Calculated properties

Q: What does PW91 give for ordered YSc0.5In0.5N2 (space group I-4m2) (under biaxial strain of +4.5% in the (001) plane)?
A: The calculated energy gap is 0.8 eV.